DFT results

LDA on PBEsol geometries predicts that randomly placed interstitial C atoms in NiAl in Pm-3m (11.8 per 100 lattice sites, begun on the site that a learned potential chose) (remark: the interstitials may not be on their most stable site; many interstitials left their starting site; a cell changed shape, which a film might not allow) has a ΔE per interstitial on starting from the DFT-chosen site rather than the original one of -0.03 eV.